First-principles data

Formula & Symmetry & System & Theory & ΔE_mix [meV per atom] & Regular solution parameter Ω [eV per shared site] & Mass density [g/cc] & Deviation from Vegard's law, (V − V_Vegard)/V_Vegard [%] \\
\hline
Mg0.233Zn0.767SiAs2 & I-42d & random alloy & r2SCAN & 6.6 & 0.148 & 4.43 & 0.0 \\